DFT results

r²SCAN+SOC predicts that Ba2CdPoO6 [Fm-3m] has a r2SCAN gap with the coupling of 0.24 eV.
r²SCAN+SOC gives triclinic C12H12Br3N2Sb [P-1, triclinic] a r2SCAN gap with the coupling of 2.65 eV.
r²SCAN+SOC predicts that triclinic Na4SnO4 [P-1, triclinic] has a r2SCAN gap with the coupling of 2.75 eV.
r²SCAN+SOC predicts that monoclinic Rb2AuH3 [C2/c, monoclinic] has a r2SCAN gap with the coupling of 1.33 eV.
r²SCAN+SOC gives BaSrCdAsP [Cmc21] a r2SCAN gap with the coupling of 1.15 eV.
r²SCAN+SOC predicts that orthorhombic BiP5O14 [Pnma, orthorhombic] has a r2SCAN gap with the coupling of 4.89 eV.
r²SCAN+SOC predicts that MgScInCl6 [P-31c] has a r2SCAN gap with the coupling of 2.72 eV.
r²SCAN+SOC predicts that monoclinic ordered Cs0.5K1.5AgSb [Pm, monoclinic] has a r2SCAN gap with the coupling of 1.28 eV.
r²SCAN+SOC predicts that monoclinic Na4Ru(NO2)6·H2O [C2/c, monoclinic] has a r2SCAN gap with the coupling of 2.56 eV.
r²SCAN+SOC gives orthorhombic GeO2 [Pna2_1, orthorhombic] a r2SCAN gap with the coupling of 4.41 eV. In experiments on GeO2 (amorphous), the optical gap is 5.63 eV.
r²SCAN+SOC gives orthorhombic CH3Cl [Cmc2_1, orthorhombic] a r2SCAN gap with the coupling of 6.08 eV.
r²SCAN+SOC predicts that monoclinic NaZn2GaCl6 [C2/c, monoclinic] has a r2SCAN gap with the coupling of 3.69 eV.
r²SCAN+SOC predicts that triclinic KAu(IO3)4 [P1, triclinic] has a r2SCAN gap with the coupling of 2.54 eV.
r²SCAN+SOC predicts that monoclinic NaTiO(PO4) [P2_1/c, monoclinic] has a r2SCAN gap with the coupling of 3.61 eV.
r²SCAN+SOC gives CaLuAgS3 [C2/m] a r2SCAN gap with the coupling of 1.03 eV.
r²SCAN+SOC gives triclinic C15H13Br4NO4 [P-1, triclinic] a r2SCAN gap with the coupling of 2.60 eV.
r²SCAN+SOC predicts that monoclinic PbZnTi2O6 [C2/c, monoclinic] has a r2SCAN gap with the coupling of 2.93 eV.
r²SCAN+SOC gives triclinic C10H10N6 [P-1, triclinic] a r2SCAN gap with the coupling of 4.63 eV.
r²SCAN+SOC predicts that orthorhombic Na2ZnRhF7 [Imma, orthorhombic] has a r2SCAN gap with the coupling of 2.44 eV.
r²SCAN+SOC predicts that monoclinic C12H14CdCl4N2 [P2_1/c, monoclinic] has a r2SCAN gap with the coupling of 3.63 eV.
r²SCAN+SOC predicts that SrBiO3 [C2/m] has a r2SCAN gap with the coupling of 0.54 eV.
r²SCAN+SOC predicts that tetragonal Sr4Hf3O10 [I4/mmm, tetragonal] has a r2SCAN gap with the coupling of 4.27 eV.
r²SCAN+SOC gives monoclinic AgSbSO2F6 [P2_1/c, monoclinic] a r2SCAN gap with the coupling of 2.55 eV.
r²SCAN+SOC gives trigonal Rb2PbSnSb2 [P3m1, trigonal] a r2SCAN gap with the coupling of 0.25 eV.